SrCaBi2O6 (space group R3), -2.25% biaxial strain in the (10-10) plane, other dimensions held
functional: HSE06
calculated smallest direct gap: 3.775 eV
energy relative to the unstrained cell: 9.773 meV/atom
mean in-plane stress, positive in tension: -4.850 GPa

Mg2Sc6N (space group Fm-3m)
functional: PBEsol
lowest optical phonon at the zone centre (negative if imaginary): 62.08 cm⁻¹

γ′-Ni3Al (space group Pm-3m), +0.8% biaxial strain in the (001) plane
functional: MS0
volume: 10.9 Å³/atom

Cr3 N1 (space group P6<sub>3</sub>22)
functional: revTPSS
remark: doubtful: it includes the strain energy of another functional's geometry
formation energy: -0.20 eV/atom

Cd1 Pb5 Se6 (space group C2/m)
functional: r2SCAN
formation energy: -0.67 eV/atom

Al1 Te1 (space group R-3m), C2/m symmetry prior to optimization
functional: rev-vdW-DF2
remark: without LO-TO splitting
highest zone-center phonon: 430 cm-1

O2 Sr1 (space group Cmcm), -3% strain along [100], no Poisson relaxation
functional: HSE06
calculated smallest direct gap: 4.895 eV

A15 Fe (space group Pm-3n), -1.2% equibiaxial strain in (001)
functional: optB86b-vdW
magnetic moment: 2.22 μB/atom
expt.: unstrained Fe (α, bcc, Im-3m): saturation moment per atom 2.216 μB

Ga1 Na3 O8 P2 (space group C2/m)
functional: PBEsol
remark: without LO-TO splitting
highest zone-center phonon: 1156 cm-1

Al1 As2 Ga5 P4 (space group P3m1), -1% strain applied along the [11-20] axis
functional: r2SCAN
energy relative to the unstrained cell: 0.867 meV/atom
uniaxial stress, positive in tension: -1.308 GPa

Co1 Ga1 Ge1 (space group F-43m)
functional: PBEsol
density of states within about 0.2 eV of the Fermi level: 0.643 states/eV per atom
mean Fermi velocity: 5.933 10⁵ m/s
shear modulus (Hill average): 44.94 GPa
Young's modulus (Hill average): 121.8 GPa
elastic constant C11: 190.8 GPa
elastic constant C12: 114.2 GPa

Ge1 Nb1 Ti1 (space group P-62m)
functional: HSE06
remark: doubtful: it includes the strain energy of another functional's geometry
formation energy: -0.67 eV/atom

N3 Na1 (space group I4/mcm)
functional: r2SCAN
lowest optical phonon at the zone centre (negative if imaginary): 126.0 cm⁻¹
mean electronic relative permittivity: 2.704
long-wavelength refractive index (mean over directions): 1.645
birefringence (extraordinary less ordinary index): -0.295
expt.: N3 Na1 (R-3m): electronic permittivity 2.2, refractive index 1.38 (in the basal plane), size of the birefringence 0.36 (at 589 nm)

Au8 Sc2 Ti1 Zr1 (space group I4/mmm)
functional: r2SCAN
formation energy: -0.74 eV/atom

Hg1 Mg2 S6 Zn3 (space group P3m1)
functional: r2SCAN-L
electron effective mass: 0.23 m_e

Ba1 Cd1 Cl2 H2 O2 (space group P3m1)
functional: AFQMC
cohesive energy: 3.693 eV/atom

Al2 Li2 S3 Se1 (space group C2)
functional: PBEsol
transverse speed of sound in a polycrystal: 2.853 km/s
elastic Debye temperature: 347.9 K

Al7 As1 In1 N5 P2 (space group Pm), +2% strain applied along the [010] axis
functional: SOGGA11
calculated band gap: 0.00 eV

MgIrGa (space group I4mm)
functional: BLYP
volume: 16.3 Å³/atom

Be1 Hg1 Mg2 S3 Te3 Zn2 (space group P1)
functional: PBEsol
hole mass (harmonic mean over directions): 0.331 m_e
shear modulus (Hill average): 21.48 GPa
Young's modulus (Hill average): 56.96 GPa
highest zone-centre vibration of the computed cell: 516.2 cm⁻¹
energy of mixing from Mg2BeHgZn2Te6 and Mg2BeHgZn2S6 in the C2 structure: 35.72 meV/atom
Poisson's ratio (Hill average): 0.326

Al2 Ta1 (space group Pmmn)
functional: optB88-vdW
density of states within about 0.2 eV of the Fermi level: 0.507 states/eV per atom

Al3 Cu4 Mo1 (space group P4/mmm), cell parameters taken from MoRu<sub>4</sub>Al<sub>3</sub>
functional: r2SCAN
density of states within about 0.2 eV of the Fermi level: 0.446 states/eV per atom
spin polarisation near the Fermi level: 39.75 %
largest spin moment on one atom: 1.128 μB

Ca1 Hf1 O7 Si2 (space group C2)
functional: PBEsol
electron effective mass: 0.55 m_e

As1 V3 (space group Pm-3n), cell parameters taken from V<sub>3</sub>P
functional: SevenNet-0 (machine-learned potential)
remark: without LO-TO splitting
highest zone-center phonon: 265 cm-1